According to rev-vdW-DF2, the band of the Si-O stretch of O bonded to Hf and Si (one mode per cell) at the reacting site before the step O-H* + O-Hf(OH)3* → (O)2Hf(OH)2* + H2O (earlier: HfCl4 binds at O-H and loses Cl as HCl, then H2O replaces the grafted group's Cl with OH, releasing HCl (three times)) on amorphous SiO<sub>2</sub> with 4.1 OH/nm² (in-plane cell area of 1.5 nm²) (remark: one small patch, and a learned potential made the glass) has an average length of the bonds undergoing the stretching vibration of 1.590 Å.